Calculated properties

formula & symmetry & theory & E$_{form}$ [eV atom⁻¹] & measured \\
\hline
Cs$_2$Ac$_2$PuO$_6$ & #12 & r²SCAN & -2.92 & - \\
Co$_2$Fe$_3$Sb(PO$_4$)$_6$ & #1 & r²SCAN+U & -2.13 & - \\
Ca$_5$In$_6$ & #71 & r²SCAN & -0.48 & - \\
Mg$_2$Zr$_7$ & #162 & r²SCAN & 0.10 & - \\
Mg$_5$FeRh$_6$ & #71 & r²SCAN & -0.44 & - \\
TlCaVS$_4$ & #11 & r²SCAN+rVV10 & -1.25 & - \\
LaRh$_3$Bi$_2$ & #11 & r²SCAN & -0.45 & - \\
C$_{20}$H$_{28}$Cl$_2$CoN$_8$O$_{12}$ & #2 & r²SCAN+rVV10 & -0.19 & - \\
paracelsian (BaAl$_2$Si$_2$O$_8$) & - & r²SCAN & -3.28 & BaAl2Si2O8 (phase not stated): formation enthalpy = -4222.1 kJ/mol (298 K) \\
Ni$_7$Zn$_6$Ge$_2$ & #227 & r²SCAN & -0.23 & - \\
C$_{12}$H$_8$FeMoN$_2$O$_4$ & #11 & r²SCAN+rVV10 & -0.39 & - \\
HfMoCr$_4$ & #216 & r²SCAN & 0.19 & - \\